- amorphous In-Zn-O with In:Zn = 1:5, Zn atom (bonded to 3 O; to 4 O without the defect; 3.11 Å from the defect) at an O vacancy holding one H (charge +1; as H on metal; the missing O was bonded to 1 In and 3 Zn; nearest metals In at 2.0 Å, Zn at 2.1 Å, Zn at 2.3 Å, Zn at 3.1 Å and Zn at 3.2 Å): DFT (r2SCAN) (remark: such values missed their lab check; a learned potential made the glass) ⁶⁷Zn C_Q 54.7 MHz, EFG asymmetry parameter η 0.31
- W diffusion along the Σ19 (116)[1-10] symmetric tilt grain boundary in bcc Mo: DFT-PBEsol (remark: the same calculation in r2SCAN missed its lab check) migration energy of the W–vacancy pair on Mo sites along [33-1] 2.36 eV, diffusion barrier of the W interstitial or interstitialcy along [1-10] 1.22 eV, diffusion barrier of the W interstitial or interstitialcy along [33-1] 2.96 eV
- S-covered Al(100) at a coverage of 3.1 S atoms/nm², starting from the clean surface, reaction 1/2 S2(g) → S(surface), lateral cell area of 1.27 nm²: RPBE//r2SCAN+rVV10 (remark: r2SCAN+rVV10 missed its lab check; a rebuilt layer, which a real surface needn't reach) mean reaction energy between zero coverage and this coverage -2.20 eV, average reaction energy from 0.8 per nm² to this coverage -2.25 eV
- freestanding (100)-oriented film of rocksalt GaN (Fm-3m, 8 cation layers thick), 2 adsorbed H2O per face in a 2×2 cell (36 Å²): one-shot HSE06 on r2SCAN+rVV10 orbitals and geometries (remark: not checked against measurements; it may have no barrier to the lower form; sensitive to the arrangement of H; only metastable; the k-mesh can miss a band edge) depth of the bulk conduction band minimum below the mean vacuum level of the two faces 0.16 eV
- clean W(110), C atom (in C8H10O2Ru; bonded to O and Ru, and to 3 W of the surface; one of 2 alike) of the adsorbed product of the step Ru(dmbd)(CO)3 → Ru(dmbd)(CO)2* + CO* (dmbd = 2,3-dimethylbutadiene), surface concentration Γ = 0.88 nm⁻²: PBEsol ΔSCF on r2SCAN+rVV10 geometries (remark: not checked against measurements; the product may have lower forms) shift in carbon 1s binding energy, after adding the work function of the surface without adsorbates, from that of carbon bonded to oxygen and ruthenium in Ru(dmbd)(CO)3 vapor -3.43 eV
- surface reaction H2(ad) → 2 H(ad) on Ru(0001) with coadsorbed CH2CHCH2 (2.9 nm⁻²), simulation cell of 1.02 nm² in the surface plane: RPBE//rev-vdW-DF2 (remark: not checked against measurements) reaction energy for separately adsorbed reactants and products -0.56 eV
- germanium-I, C–vacancy pair, at the measured lattice, charge -1, spin 1/2, about Cs symmetry, nucleus: Ge with 4 Ge at 2.44 to 2.45 Å, 6.43 Å from the atom with the most spin: DD-PBE0 on HSE06 geometries (remark: sensitive to the k-mesh; the isotropic part lacks core polarization) isotropic hyperfine coupling A_iso of the ⁷³Ge nucleus -1.61 MHz, anisotropic ⁷³Ge hyperfine coupling constant b (A∥ = a + 2b) -0.79 MHz
- baddeleyite-type hafnia, H interstitial defect paired with a Ba-for-Hf substitution, charge 0, spin 1/2, about C1 symmetry, nucleus: Hf with 7 O at 1.98 to 2.35 Å, 2.28 Å from the atom with the most spin: hybrid DFT (HSE06) (remark: this charge is never the stable one; the isotropic part lacks core polarization) A_iso(¹⁷⁷Hf) -20.4 MHz, axial part (A∥ − A_iso)/2 of the ¹⁷⁷Hf hyperfine tensor -0.61 MHz
- diamond cubic Si (space group Fd-3m), Bi on Si's site next to interstitial Si, net spin 1 μB at charge +2 and 0 μB at charge +1, in a metastable form at charge +1: HISS + one-dimensional multiphonon theory with HSE06 coupling (remark: one charge is never the lowest (negative U); it has rearranged away from the named sites; the pair isn't bound at some charges; from an extrapolated curve; such values missed their lab check badly, and real capture can be far faster) direct nonradiative multiphonon hole capture cross section at T = 300 K, initial charge state +1 2.1e-17 cm²
- theta-aluminum oxide, O-site vacancy paired with a Ga-for-Al substitution, charge +1, spin 1/2, on the Al site with 4 O at a mean 1.77 Å and the O site with 3 Al at a mean 1.83 Å, about Cs symmetry, nucleus: O with 4 Al at 1.85 to 2.00 Å, 4.05 Å from the atom with the most spin: hybrid DFT (HSE06) (remark: this charge is never the stable one; the sign means little, as η is near 1) ¹⁷O NQCC -1.85 MHz, EFG asymmetry parameter η 0.95
- H-terminated Ge(001)-(2×1), reaction SiH4(g) + H* → SiH3* + H2(g) (exchange with a surface group; the molecule's Si atom gives one of its own H atoms to the leaving group, and takes the surface's) at a surface Sn atom next to Ge, 2.56 nm² slab cell: r2SCAN+rVV10 lower bound on the size of the imaginary frequency along the reaction coordinate at the TS 1059 cm^-1
- the aqueous cleavage of the Si-O bond of SiF3-OSiH3 (a cluster model of SiO2) by acid hydrolysis with H3O⁺, 4 further explicit waters, etchant at 1 mol/L, associative path: DLPNO-CCSD(T)/CBS//B3LYP-D4 plus ωB97M-V/SMD solvation (remark: this method missed its lab check; probably too high, as the hydronium must stay beside the bond) G_rel of the product complex (25 °C, reference: infinitely separated reactants) 49.9 kJ mol⁻¹
- zinc-blende AlAs (space group F-43m), Zn on Al's site, charge -1, atom: As with 3 Al at 2.43 Å and 1 Zn at 2.46 Å, 2.5 Å from the defect: PBEsol ΔSCF on r2SCAN geometries (remark: such values missed their lab check; one k-point can split like atoms by about 0.3 eV) ΔEB(As 3d) relative to the perfect crystal -0.58 eV
- polar orthorhombic HfO2 (space group 29) with cation-site Lu at 6.25% and compensating O vacancies on 1.56% of the O sublattice, uniform switching through the tetragonal structure, (111) film, ε_biax = 0%, one quasirandom Hf30Lu2O63 cell: HSE06 on r2SCAN+rVV10 geometries (remark: not checked against measurements) energy barrier for polarization reversal 64.5 meV per formula unit
- rs-Zn0.67Mg0.33O with 4.17% Sn and 4.17% charge-compensating vacancies on the cation sites, fully relaxed, single Zn28Mg16Sn2O48 SQS: r2SCAN+rVV10 effective number of nearest neighbors of Zn 5.8, average bond distance of Zn to its bonded neighbors 2.124 Å, effective number of nearest neighbors of Mg 5.9, average bond distance of Mg to its bonded neighbors 2.100 Å, effective number of nearest neighbors of Sn 5.9, average bond distance of Sn to its bonded neighbors 2.059 Å
- Cl-covered Si0.5Ge0.5(100) surface (2×1, 1 Cl on each dimer atom), etch step (*Ge)(*Si)GeCl2 → the surface without it + GeCl2(g) (GeCl2 leaving; once the site has reacted with 1 HCl), at the Ge that starts bonded to Cl at 2.17, Cl at 2.18, Si at 2.41 and Ge at 2.45 Å, whose 2.41 Å bond breaks, whose 2.45 Å bond breaks, 1.22 nm² cell: RPBE//r2SCAN+rVV10 (remark: r2SCAN+rVV10 missed its lab check on desorption; includes the strain of a crowded layer; one random arrangement of the alloy) reaction energy (products separated) -0.02 eV, desorption energy of the gas-phase product -0.43 eV
- amorphous 3:2:1 indium-gallium-zinc oxide, In atom (bonded to 5 O and 1 H; to 5 O without the defect; 2.02 Å from the defect) at an O vacancy with one H 2.4 Å away (charge -1; as H on metal; the missing O was bonded to 1 In, 1 Ga and 2 Zn; the metals nearest to the vacant site are In at 1.7 Å, In at 1.9 Å, Ga at 2.5 Å, In at 2.5 Å and In at 3.4 Å): HSE06 on r2SCAN geometries (remark: such values missed their lab check, which had only other elements; a learned potential made the glass; it may ionize in a larger cell; metals trap two of the electrons, and in HSE06 such forms are almost never as stable as charge +1; the sign means little, as η is near 1) quadrupole coupling constant C_Q of ¹¹⁵In 227 MHz
- zinc-blende gallium(III) arsenide (space group F-43m, cubic), Ga-site vacancy paired with As on the Ga site, charge -2, spin 1/2, about Cs symmetry, nucleus: As with 3 Ga at 2.47 to 2.51 Å and 1 As at 2.54 Å, 4.19 Å from the atom with the most spin, mean of 2 alike: hybrid DFT (HSE06) CQ(⁷⁵As) 118 MHz, EFG asymmetry parameter η 0.29, atomic spin population (Voronoi partitioning) 0.148 electrons, spin-up minus spin-down s occupation in the atom's PAW sphere 0.009 electrons, p-projected spin magnetization within the atom's PAW sphere 0.071 electrons
- LiF(100) surface, ligand transfer F* + TaCl5 → Cl* + TaFCl4, which hands Cl to a top Li atom (originally bonded to 5 F), lateral cell area of 1.18 nm²: rev-vdW-DF2//r2SCAN+rVV10 (remark: not checked against measurements) reactant adsorption energy before reaction (negative means binding) -1.09 eV, reaction energy at infinite separation of both reactants and products 0.09 eV, final-state energy before desorption, relative to the separated reactants -0.76 eV, E_des of the gaseous product 0.85 eV
- regular As-As bond with added H and OH near the interface of Al2O3 on As-terminated In0.5Ga0.5As(001), d = 1.2 Å into In0.5Ga0.5As, interface 1: upper As-term. In0.5Ga0.5As(001)/Al2O3: TASK (remark: one site in one model; shallow levels aren't counted; a lower structure may be missing; includes a wider rearrangement of the stack) charge state stable throughout the band gap of In0.5Ga0.5As 0.00 e
- gaseous IrBr3, name: iridium tribromide: binary-encounter-Bethe (BEB) theory on G0W0 levels//ωB97X-D3(BJ) (remark: not checked against measurements) total ionisation cross section σ_ion for 10 eV electrons 0.162 Å², total ionisation cross section σ_ion for 12 eV electrons 1.24 Å², total ionisation cross section σ_ion for 15 eV electrons 4.43 Å², total ionisation cross section σ_ion for 20 eV electrons 9.24 Å², total ionisation cross section σ_ion for 30 eV electrons 14.9 Å², total ionisation cross section σ_ion for 50 eV electrons 18.7 Å²
- (101) surface of α-cristobalite SiO2 with 4.9 chlorine atoms per square nanometer, etch step (*O)3SiCl + Cl2(g) → (*O)2SiCl2 + *OCl (Cl2 breaking the Si-O back bond), periodic slab with a lateral area of 1.63 nm²: rev-vdW-DF2//r2SCAN+rVV10 (remark: r2SCAN+rVV10 missed its lab check on barriers; a lower path may exist) activation barrier relative to the adsorbed reactants 2.76 eV, ΔE‡ measured from the separated reactants 2.51 eV, energy barrier for the reverse reaction 0.47 eV, overall energy barrier (largest rise from any state to a later one) 2.76 eV
- clean anatase TiO2(101), surface Ti atom (bonded to 5 O, and to Cl of the adsorbate; 0.8 Å below the adsorbate-free surface's top heavy atom; one of 2 alike) beside intact adsorbed MoOCl4, surface concentration Γ = 0.86 nm⁻²: r2SCAN ΔSCF on r2SCAN+rVV10 geometries (remark: its lab check passed, but had no case like this; partly dissociated, with a bond stretched by over 18%; at best metastable, as a reacted form is lower; less sure for a transition metal in a compound) binding energy offset of the titanium 2p3/2 photoemission peak from the substrate's own peak -0.13 eV, Ti 2p3/2 CLS in the initial-state approximation, relative to the substrate peak -0.23 eV, Ti 2p3/2 XPS shift due to final-state effects, measured from the substrate's own peak 0.10 eV
- c-indium(III) oxide, P interstitial defect, q = +5: r2SCAN + T-matrix (remark: not checked against measurements; the defect's scattering is probably a little low; a charged defect's resonance can depend on the cell's size; rough, as an atom is too loosely held to be harmonic) frequency of the lowest phonon-scattering resonance, sharp or broad, determined from scattering phase shifts 1.3 THz
- CH overlayer on the Al/Cu-terminated θ-CuAl2(101) surface, simulation cell of 1.41 nm² in the surface plane: rev-vdW-DF2 (remark: the surface itself rearranges; may be far too high, as forms that rebuild the surface were set aside) eΦ at an adsorbate coverage of 8.5 per nm² 4.11 eV, average Bader charge per adsorbate at a coverage of 8.5 nm⁻² -1.92 e, eΦ at an adsorbate coverage of 9.2 per nm² 3.94 eV, average Bader charge per adsorbate at a coverage of 9.2 nm⁻² -1.90 e
- amorphous In-Ga-Zn oxide (In:Ga:Zn = 5:1:6), Ga atom (bonded to 4 O; 3.71 Å from the defect) at interstitial H (charge -1; as H on metal; nearest metals Zn at 1.6 Å, In at 2.6 Å, Zn at 2.7 Å, Ga at 3.1 Å and Zn at 3.1 Å): HSE06 on r2SCAN geometries (remark: such values missed their lab check; a learned potential made the glass; usually not the lowest form at this charge; includes a lasting rearrangement of the glass; the sign means little, as η is near 1) C_Q(⁷¹Ga) 24.4 MHz
- amorphous 4:1:1 indium-gallium-zinc oxide, In atom (bonded to 6 O; 2.99 Å from the defect) at interstitial H (charge +1; as a hydroxyl; nearest metals In at 2.7 Å, Zn at 2.7 Å, Zn at 2.8 Å, In at 2.8 Å and In at 2.9 Å): DFT (r2SCAN) (remark: not checked against measurements; a learned potential made the glass; without the cell's charged background, about 0.2 eV higher per unit of positive charge; with the core hole its sign may differ) initial-state indium 1s core-electron binding energy minus its mean value in the film without defects 0.49 eV, initial-state contribution to the In 1s binding energy shift, referenced to the same atom with no defect present 0.15 eV
- Be/Si co-substituted wurtzite AlN with cation-site fractions of 4.17% Be and 4.17% Si, zero stress, one Al44Be2Si2N48 SQS supercell, coherent switching path through the planar layered-hexagonal structure: DFT (LDA) (remark: the same calculation in r2SCAN+rVV10 missed its lab check; real films switch at far lower fields) Ec,int from the path's maximum slope, forward direction 28.5 MV/cm, homogeneous-switching coercive field from the path's steepest slope, backward 28.7 MV/cm
- HfC (space group Fm-3m), Rh migration by the vacancy mechanism, on Hf's site, paired with a vacancy of Hf: optB86b-vdW on r2SCAN geometries (remark: the same calculation in r2SCAN missed its lab check; a lower path may be missing) diffusion activation energy at constant vacancy concentration 3.10 eV
- amorphous 2:1:3 indium-gallium-zinc oxide, Zn atom (bonded to 5 O at 2.00 to 2.25 Å), non-defective cell, melt-quench realization 6: DFT (r2SCAN) (remark: such values missed their lab check; a learned potential made the glass) ⁶⁷Zn C_Q 18.3 MHz, EFG asymmetry parameter η 0.48
- cleavage of the Si–N bond of the silicon nitride cluster model SiF3-NHSiH3 by H3PO4 in aqueous solution, 6 extra explicit H2O, [etchant] = 1 M, associative alternative to the lowest pathway found: LC-ωPBE-D3(BJ)/SMD//B3LYP-D4 (remark: this method missed its lab check; rough, as a constrained structure stands in for a saddle; ωB97M-V's Si-N barriers are far below those from measured etch rates) largest free energy barrier at 25 °C measured from the reactants or any preceding minimum 47.7 kJ mol⁻¹
- HfZrO4 (space group Pc), Ta on Hf's site, net spin 2 μB at charge -1 and 1 μB at charge -2: hybrid DFT (HSE06) (remark: one charge is never the lowest (negative U); such energies were too low in their lab check) vertical photoionisation energy for electron release from charge state -2 1.96 eV